Computed values

YSnSbO₆ [P2₁/c, monoclinic]
functional: HSE06
net spin moment: 0.0 μ_B/atom

Na2AuGa [P63/mmc]
functional: r2SCAN
net spin moment: 0.0 μ_B/atom

KPd3Bi2 [P6/mmm]
functional: r2SCAN
net spin moment: 0.0 μ_B/atom

ordered Hf₀.₅Ti₀.₅Br₂ [Pmmn, orthorhombic]
functional: r2SCAN+D4
net spin moment: 0.0 μ_B/atom

lanthanum osmium silicide (LaOsSi) [P4/nmm, tetragonal]
functional: r2SCAN
net spin moment: 0.0 μ_B/atom

Rb₂SBr₆ [Fm-3m, cubic]
functional: r2SCAN+rVV10
net spin moment: 0.0 μ_B/atom

lithium manganese selenide (LiMnSe₂) [P4/mmm, tetragonal]
functional: r2SCAN
net spin moment: 1.0 μ_B/atom

Rb₂Al₂O(BO₃)₂ [P-31c, trigonal]
functional: r2SCAN
net spin moment: 0.0 μ_B/atom

cesium silver hydride (CsAgH₂) [R-3m, rhombohedral]
functional: r2SCAN+rVV10
net spin moment: 0.0 μ_B/atom

KBi3O4I2 [Amm2]
functional: r2SCAN
net spin moment: 0.0 μ_B/atom

Sm₃(BO₃)S₃ [P-1, triclinic]
functional: r2SCAN+rVV10
remark: 4f moments left out
net spin moment: 0.0 μ_B/atom

Li2AgAl5 [P4/mmm]
functional: r2SCAN
net spin moment: 0.0 μ_B/atom

LiNbO3-type zinc metagermanate
functional: HSE06
net spin moment: 0.0 μ_B/atom

sodium lithium zinc phosphide (NaLiZn₂P₂) [Pmc2₁, orthorhombic]
functional: r2SCAN+rVV10
net spin moment: 0.0 μ_B/atom

ScPS4 [P4/nbm]
functional: r2SCAN+D4
net spin moment: 0.0 μ_B/atom

CsIn2As2 [I4/mmm]
functional: r2SCAN+rVV10
net spin moment: 0.0 μ_B/atom

Ir₃Sn₇ intermetallic [Im-3m, cubic]
functional: r2SCAN
net spin moment: 0.0 μ_B/atom

iridium telluride (IrTe₃) [P-31m, trigonal]
functional: rev-vdW-DF2
net spin moment: 0.0 μ_B/atom

C15 ZrZn₂ [Fd-3m, cubic]
functional: PBEsol
net spin moment: 0.3 μ_B/atom
experiment: saturation moment per atom = 0.0567 μB (low temperature)

palladium tin sulfide (PdSnS) [P2₁3, cubic]
functional: r2SCAN
net spin moment: 0.0 μ_B/atom

MgHfBi intermetallic [P4/nmm, tetragonal]
functional: r2SCAN
net spin moment: 0.0 μ_B/atom

BaPd₂Sn intermetallic [P6₃/mmc, hexagonal]
functional: r2SCAN
net spin moment: 0.0 μ_B/atom

Li₃NiNCl [Imm2, orthorhombic]
functional: r2SCAN
net spin moment: 0.0 μ_B/atom

ZrTeSe [P3m1, trigonal]
functional: optB86b-vdW
net spin moment: 0.0 μ_B/atom

Pd3In [Pmmn]
functional: LDA
net spin moment: 0.0 μ_B/atom

Na₄Ca(CN₂)₃ [Im-3m, cubic]
functional: r2SCAN
net spin moment: 0.0 μ_B/atom

magnesium aluminum silicide (Mg₂AlSi₃) [P4/mmm, tetragonal]
functional: PBEsol
net spin moment: 0.0 μ_B/atom

ordered Hg₀.₂Zn₀.₈O [C2/c, monoclinic]
functional: r2SCAN
net spin moment: 0.0 μ_B/atom

Pb2InNbO6 [Imm2]
functional: HSE06
net spin moment: 0.0 μ_B/atom

SnCl₃F [P6₃/m, hexagonal]
functional: rev-vdW-DF2
net spin moment: 0.0 μ_B/atom

GeCN₂ [P2/c, monoclinic]
functional: r2SCAN
net spin moment: 0.0 μ_B/atom

rubidium zinc chloride [Pnma, orthorhombic]
functional: r2SCAN+rVV10
net spin moment: 0.0 μ_B/atom